formula; case; functional; remark; result
amorphous HfO2 with 6.7×10¹⁴ OH/cm²; "reaction O-H* + HfCl4 → O-HfCl3* + HCl at a full inhibitor layer of benzotriazole (bound by benzotriazole + OH* → C6H4N3* + H2O; 4.2 per nm²), less one molecule per cell,, 1.19 nm² cell, gas at 10 Pa"; transition-state theory on ωB97M-V//r2SCAN+rVV10; "not checked against measurements; an unconfirmed saddle; one patch of a glass that a learned potential made; with estimated vibrations"; "E_a(from adsorbed state, 250 °C) in the Arrhenius rate law 0.96 eV; base-10 logarithm of the unimolecular rate constant from the adsorbed state in s⁻¹ at 250 °C 3.9; base-10 logarithm of the reactive sticking coefficient, 250 °C -2.7"
bare TiN(100); "reaction Ru(EtCp)2 → C14H17Ru* + H* (by C-H scission, on the surface's metal atoms; Ru(EtCp)2 = bis(ethylcyclopentadienyl)ruthenium) at a full inhibitor layer of butylsilane (bound by SiH3(nBu) → SiC4H11* + ½ H2; 5.6 per nm²), 1.78 nm² cell, gas at 10 Pa"; transition-state theory on r2SCAN+rVV10; "not checked against measurements; a structure isn't fully relaxed; from a constrained structure, not a true saddle; the inhibitors move aside, over an unknown barrier; with estimated vibrations"; "E_a(from adsorbed state, 250 °C) in the Arrhenius rate law 6.50 eV; log₁₀ of the Arrhenius prefactor for the surface reaction starting from the adsorbed state, in s⁻¹, at 250 °C 13.5; base-10 logarithm of the unimolecular rate constant from the adsorbed state in s⁻¹ at 250 °C -49.1; base-10 logarithm of the reactive sticking coefficient, 250 °C -63.7"
wurtzite-type CoO(0001) surface with a bridging OH coverage of 5.7 nm⁻² (model of the native oxide of Co); "reaction Ru(tmm)(CO)3 → C7H5O3Ru* + H* (by C-H scission; Ru(tmm)(CO)3 = tricarbonyl(trimethylenemethane)ruthenium) at a full inhibitor layer of ethanol (bound by EtOH + OH* → C2H5O* + H2O; 5.7 per nm²), 1.40 nm² cell, gas at 10 Pa"; transition-state theory on HSE06-D3(BJ)//r2SCAN+rVV10; "not checked against measurements; an unconfirmed saddle; the inhibitors move aside, over an unknown barrier; with estimated vibrations"; "E_a(from adsorbed state, 250 °C) in the Arrhenius rate law 2.76 eV; base-10 logarithm of the unimolecular rate constant from the adsorbed state in s⁻¹ at 250 °C -13.7; common logarithm of the rate coefficient for the reverse process (per second) at 250 °C 12.2; base-10 logarithm of the per-site forward rate in s⁻¹ at 250 °C, assuming no reverse reaction -24.6"
W(110)-(2×1)-O (0.5 ML, threefold hollow sites); "reaction Ru(EtCp)2 → C14H17Ru* + H* (by C-H scission, on the surface's metal atoms; Ru(EtCp)2 = bis(ethylcyclopentadienyl)ruthenium) at a full inhibitor layer of (dimethylamino)trimethylsilane (bound by SiMe3(NMe2) → SiC3H9* + C2H6N*; 1.2 per nm²), less one molecule per cell,, 1.70 nm² cell, gas at 10 Pa"; transition-state theory on rev-vdW-DF2//r2SCAN+rVV10; "not checked against measurements; with estimated vibrations"; "E_a(from adsorbed state, 250 °C) in the Arrhenius rate law 0.66 eV; base-10 logarithm of the unimolecular rate constant from the adsorbed state in s⁻¹ at 250 °C 7.1; common logarithm of the rate coefficient for the reverse process (per second) at 250 °C 7.5; base-10 logarithm of the reactive sticking coefficient, 250 °C -2.5"
methylated amorphous SiO2 (a model of SiOCH), with 2.8 Si-CH3 and 1.4 OH per nm², carrying the product of O-H* + Ru(EtCp)(NC4H4) → O-Ru(EtCp)* + pyrrole; reaction Ru(EtCp)* + H2 → RuH(EtCp)* + H* (with that H on an atom that held the fragment), 1.45 nm² cell, gas at 10 Pa; transition-state theory on HSE06-D3(BJ)//r2SCAN+rVV10; "not checked against measurements; one patch of a glass that a learned potential made; the reference surface relaxed to a lower form; the slab may have a lower form"; "E_a(from adsorbed state, 250 °C) in the Arrhenius rate law 0.95 eV; base-10 logarithm of the unimolecular rate constant from the adsorbed state in s⁻¹ at 250 °C 3.9; common logarithm of the rate coefficient for the reverse process (per second) at 250 °C 12.8; base-10 logarithm of the per-site forward rate in s⁻¹ at 250 °C, assuming no reverse reaction -1.4"
ruthenium (0001) surface with an ordered (2×2) oxygen adlayer in hcp hollows at 1/4 monolayer coverage; "reaction MoO2Cl2 → MoO2Cl* + Cl* at a full inhibitor layer of aniline (bound by aniline → C6H6N* + ½ H2; 4.0 per nm²), 1.76 nm² cell, gas at 10 Pa"; transition-state theory on optB88-vdW//r2SCAN+rVV10; "not checked against measurements; from a constrained structure, not a true saddle; the inhibitors move aside, over an unknown barrier; the top may be a constrained point on the way into the layer; with estimated vibrations"; "E_a(from adsorbed state, 400 °C) in the Arrhenius rate law 1.44 eV; base-10 logarithm of the unimolecular rate constant from the adsorbed state in s⁻¹ at 400 °C 1.7; common logarithm of the rate coefficient for the reverse process (per second) at 400 °C 9.9; base-10 logarithm of the per-site forward rate in s⁻¹ at 400 °C, assuming no reverse reaction -5.9"
Si(110):H with one Si–H bond per top-layer atom; reaction Si-H* + RuCp2 → Si-Ru(C5H5)* + CpH (RuCp2 = bis(cyclopentadienyl)ruthenium), 1.25 nm² cell, gas at 10 Pa; transition-state theory on optB88-vdW//r2SCAN+rVV10; r2SCAN+rVV10 missed its lab check on sticking probabilities; "E_a(from adsorbed state, 250 °C) in the Arrhenius rate law 2.18 eV; base-10 logarithm of the unimolecular rate constant from the adsorbed state in s⁻¹ at 250 °C -7.8; common logarithm of the rate coefficient for the reverse process (per second) at 250 °C 11.2; base-10 logarithm of the reactive sticking coefficient, 250 °C -19.6"
AlN(0001), with NH2 on three in four of the top Al atoms and NH3 on the rest, carrying the product of Mo(C6H6)2 → Mo(C6H6)* + C6H6; reaction Mo(C6H6)* + H2 → Mo(H2)* + C6H6 (with the co-reactant's H-H bond parted), 1.00 nm² cell, gas at 10 Pa; transition-state theory on r2SCAN+rVV10; "not checked against measurements; a lower path may exist; from a constrained structure, not a true saddle; its electronic state is in doubt; the polar slab has an unscreened field; the precursor's own reaction is doubtful; with estimated vibrations"; "E_a(from adsorbed state, 250 °C) in the Arrhenius rate law 1.16 eV; log₁₀ of the Arrhenius prefactor for the surface reaction starting from the adsorbed state, in s⁻¹, at 250 °C 10.0; base-10 logarithm of the unimolecular rate constant from the adsorbed state in s⁻¹ at 250 °C -1.2; base-10 logarithm of the reactive sticking coefficient, 250 °C -12.9"
bare Mo(110); "reaction [C2H5O]* + Ru(tmm)(CO)3 → [C2H5O]Ru(tmm)(CO)2* + CO (Ru(tmm)(CO)3 = tricarbonyl(trimethylenemethane)ruthenium) at a full inhibitor layer of ethanol (bound by EtOH → C2H5O* + ½ H2; 5.9 per nm²), less one molecule per cell,, 1.54 nm² cell, gas at 10 Pa"; transition-state theory on r2SCAN+rVV10; "not checked against measurements; a lower path may exist; from a constrained structure, not a true saddle; the reference layer relaxed to a lower form; the top may be a constrained point on the way into the layer; with estimated vibrations"; "E_a(from adsorbed state, 250 °C) in the Arrhenius rate law 0.92 eV; base-10 logarithm of the unimolecular rate constant from the adsorbed state in s⁻¹ at 250 °C 4.6; base-10 logarithm of the reactive sticking coefficient, 250 °C -9.6"
hydroxyl-covered hexagonal La2O3(0001) (OH coverage 10.0 nm⁻²); "reaction O-H* + Ru(EtCp)2 → O-Ru(EtCp)* + EtCpH (Ru(EtCp)2 = bis(ethylcyclopentadienyl)ruthenium) at a full inhibitor layer of aniline (bound by aniline + OH* → C6H6N* + H2O; 3.3 per nm²), less one molecule per cell,, 1.20 nm² cell, gas at 10 Pa"; transition-state theory on r2SCAN+rVV10; "not checked against measurements; the slab has a lower form; the surface has many forms, and lower ones may exist; with estimated vibrations"; "E_a(from adsorbed state, 250 °C) in the Arrhenius rate law 2.62 eV; log₁₀ of the Arrhenius prefactor for the surface reaction starting from the adsorbed state, in s⁻¹, at 250 °C 12.8; base-10 logarithm of the unimolecular rate constant from the adsorbed state in s⁻¹ at 250 °C -12.4; base-10 logarithm of the reactive sticking coefficient, 250 °C -22.6"
amorphous WO3 with 4.1 OH per nm² (a model of tungsten's native oxide); "reaction Ru(tmm)(CO)3 → Ru(tmm)(CO)2* + CO (Ru(tmm)(CO)3 = tricarbonyl(trimethylenemethane)ruthenium) at a full inhibitor layer of 3-hexyne (bound by hexyne + H* → C6H11*; 2.7 per nm²), 1.46 nm² cell, gas at 10 Pa"; transition-state theory on optB88-vdW//r2SCAN+rVV10; "not checked against measurements; from a constrained structure, not a true saddle; one patch of a glass that a learned potential made; with estimated vibrations"; "E_a(from adsorbed state, 250 °C) in the Arrhenius rate law 2.18 eV; base-10 logarithm of the unimolecular rate constant from the adsorbed state in s⁻¹ at 250 °C -8.0; common logarithm of the rate coefficient for the reverse process (per second) at 250 °C 10.2; base-10 logarithm of the reactive sticking coefficient, 250 °C -18.2"
amorphous Si3N4 with 4.3 NH2 and 4.3 NH per nm²; "reaction [C8H17O3P]H* + HfCl4 → [C8H17O3P]HfCl3* + HCl at a full inhibitor layer of octylphosphonic acid (bound by OctPO3H2 + NH2* → PC8H18O3* + NH3; 4.3 per nm²), 1.16 nm² cell, gas at 10 Pa"; transition-state theory on HSE06-D3(BJ)//r2SCAN+rVV10; "not checked against measurements; from a constrained structure, not a true saddle; its edge-sharing tetrahedra may be unusually reactive; one patch of a glass that a learned potential made; the slab has a lower form; the top may be a constrained point on the way into the layer; with estimated vibrations"; "E_a(from adsorbed state, 250 °C) in the Arrhenius rate law 1.48 eV; base-10 logarithm of the unimolecular rate constant from the adsorbed state in s⁻¹ at 250 °C -3.1; base-10 logarithm of the reactive sticking coefficient, 250 °C -16.0"
Co (0001), bare; "reaction [C3H9O3Si]* + HfCl4 → Cl* + [C3H9O3Si]HfCl3* at a full inhibitor layer of trimethoxy(propyl)silane (bound by Si(nPr)(OMe)3 → SiC6H15O3* + ½ H2; 1.4 per nm²), less one molecule per cell,, 1.47 nm² cell, gas at 10 Pa"; transition-state theory on optB88-vdW//r2SCAN+rVV10; "not checked against measurements; a higher saddle may lie on the way; from a constrained structure, not a true saddle; with estimated vibrations"; "E_a(from adsorbed state, 250 °C) in the Arrhenius rate law 0.04 eV; base-10 logarithm of the unimolecular rate constant from the adsorbed state in s⁻¹ at 250 °C 12.7; common logarithm of the rate coefficient for the reverse process (per second) at 250 °C 8.4; base-10 logarithm of the reactive sticking coefficient, 250 °C 0.0"
θ-TaN(0001), with a full layer of NH in the places of the next N; reaction Mo(CO)6 → Mo(CO)5* + CO, 0.89 nm² cell, gas at 10 Pa; transition-state theory on optB88-vdW//r2SCAN+rVV10; "r2SCAN+rVV10 missed its lab check on sticking probabilities; a structure isn't fully relaxed; its electronic state is in doubt"; "E_a(from adsorbed state, 250 °C) in the Arrhenius rate law 1.28 eV; base-10 logarithm of the unimolecular rate constant from the adsorbed state in s⁻¹ at 250 °C 1.6; base-10 logarithm of the reactive sticking coefficient, 250 °C -10.9"
bare Rh(111); "reaction [C6H5N]H* + Hf(NMe2)4 → [C6H5N]Hf(NMe2)3* + HNMe2 (Hf(NMe2)4 = tetrakis(dimethylamido)hafnium) at a full inhibitor layer of aniline (bound by aniline → C6H6N* + ½ H2; 3.0 per nm²), 0.99 nm² cell, gas at 10 Pa"; transition-state theory on optB88-vdW//r2SCAN+rVV10; "not checked against measurements; its electronic state is in doubt; r2SCAN+rVV10's magnetism here may be an artefact; with estimated vibrations"; "E_a(from adsorbed state, 250 °C) in the Arrhenius rate law 0.52 eV; base-10 logarithm of the unimolecular rate constant from the adsorbed state in s⁻¹ at 250 °C 3.5; common logarithm of the rate coefficient for the reverse process (per second) at 250 °C 6.1; E_a for desorption of the gaseous product (Arrhenius, 250 °C) 0.79 eV; decadic logarithm of the rate constant for release of the gaseous product from the surface in s⁻¹ at 250 °C 10.7; base-10 logarithm of the reactive sticking coefficient, 250 °C -3.9"
amorphous MoO3 with 4.1 OH per nm² (a model of molybdenum's native oxide), carrying the product of O-H* + Mo(NMe2)4 → O-Mo(NMe2)3* + HNMe2; reaction Mo(NMe2)3* + H2 → MoH(NMe2)2* + HNMe2, 1.46 nm² cell, gas at 10 Pa; transition-state theory on HSE06-D3(BJ)//r2SCAN+rVV10; "not checked against measurements; a spin crossing wasn't calculated; includes a rearrangement of the surface; its electronic state is in doubt; one patch of a glass that a learned potential made; the precursor's own reaction is doubtful"; "E_a(from adsorbed state, 250 °C) in the Arrhenius rate law 0.95 eV; base-10 logarithm of the unimolecular rate constant from the adsorbed state in s⁻¹ at 250 °C 3.2"
Cu (111), bare; "reaction Ru(chd)(CO)3 → Ru(CO)3* + chd* (Ru(chd)(CO)3 = tricarbonyl(1,3-cyclohexadiene)ruthenium) at a full inhibitor layer of aniline (bound by aniline → C6H6N* + ½ H2; 5.4 per nm²), 1.48 nm² cell, gas at 10 Pa"; transition-state theory on r2SCAN+rVV10; "not checked against measurements; a surface atom is drawn up, over an unknown barrier; from a constrained structure, not a true saddle; with estimated vibrations"; "E_a(from adsorbed state, 250 °C) in the Arrhenius rate law 3.44 eV; log₁₀ of the Arrhenius prefactor for the surface reaction starting from the adsorbed state, in s⁻¹, at 250 °C 14.1; base-10 logarithm of the unimolecular rate constant from the adsorbed state in s⁻¹ at 250 °C -19.1; base-10 logarithm of the reactive sticking coefficient, 250 °C -33.8"
a-Al2O3 with 7.2 F/nm²; reaction Ru(PhEt)(Et-chd) → Ru(PhEt)* + Et-chd (Ru(PhEt)(Et-chd) = (1-ethyl-1,4-cyclohexadiene)(ethylbenzene)ruthenium), 1.11 nm² cell, gas at 10 Pa; transition-state theory on ωB97M-V//r2SCAN+rVV10; "r2SCAN+rVV10 missed its lab check on sticking probabilities; a higher saddle may lie on the way; a lower path may exist; crowded by its periodic images; one patch of a glass that a learned potential made; the saddle may be that of another motion; the slab has a lower form"; "E_a(from adsorbed state, 250 °C) in the Arrhenius rate law 2.18 eV; base-10 logarithm of the unimolecular rate constant from the adsorbed state in s⁻¹ at 250 °C -5.4; common logarithm of the rate coefficient for the reverse process (per second) at 250 °C 8.5; base-10 logarithm of the reactive sticking coefficient, 250 °C -10.7"
(0001)-oriented wurtzite ZnO with a hydroxyl-terminated surface carrying 5.6 bridged OH groups/nm²; "reaction O-[C3H9Si]* + HfCl4 → O-HfCl3* + [C3H9Si]Cl at a full inhibitor layer of (dimethylamino)trimethylsilane (bound by SiMe3(NMe2) + H* → SiC3H9* + C2H7N; 2.8 per nm²), 1.44 nm² cell, gas at 10 Pa"; transition-state theory on ωB97M-V//r2SCAN+rVV10; "not checked against measurements; from a constrained structure, not a true saddle; the polar slab has an unscreened field; the top may be a constrained point on the way into the layer; with estimated vibrations"; "E_a(from adsorbed state, 250 °C) in the Arrhenius rate law 0.49 eV; base-10 logarithm of the unimolecular rate constant from the adsorbed state in s⁻¹ at 250 °C 7.4; base-10 logarithm of the reactive sticking coefficient, 250 °C -6.6"
Si0.5Ge0.5(100), with OH on each dimer's Si and H on its Ge, on alternate sides of the row; "reaction O-[C3H9Si]* + HfCl4 → O-HfCl3* + [C3H9Si]Cl at a full inhibitor layer of (dimethylamino)trimethylsilane (bound by SiMe3(NMe2) + H* → SiC3H9* + C2H7N; 3.3 per nm²), 1.22 nm² cell, gas at 10 Pa"; transition-state theory on HSE06-D3(BJ)//r2SCAN+rVV10; "not checked against measurements; a higher saddle may lie on the way; one random arrangement of the alloy; with estimated vibrations"; "E_a(from adsorbed state, 250 °C) in the Arrhenius rate law 2.52 eV; base-10 logarithm of the unimolecular rate constant from the adsorbed state in s⁻¹ at 250 °C -12.1; common logarithm of the rate coefficient for the reverse process (per second) at 250 °C 7.9; base-10 logarithm of the reactive sticking coefficient, 250 °C -25.6"